DFT (PBE) gives MgCd<sub>2</sub>ZnS<sub>3</sub>O (space group Pm, monoclinic) a harmonic average of the effective mass of holes over crystal directions of 0.510 m₀, an arithmetic mean of the Voigt and Reuss shear moduli of 16.01 GPa, an aggregate Young's modulus Y (VRH) of 42.95 GPa, a highest zone-center phonon frequency of the computed cell of 449.3 cm-1, a mixing enthalpy with respect to Amm2 MgCd<sub>2</sub>ZnO<sub>4</sub> and Amm2 MgCd<sub>2</sub>ZnS<sub>4</sub> of 41.21 meV/atom and an isotropic Poisson ratio (VRH) of 0.341.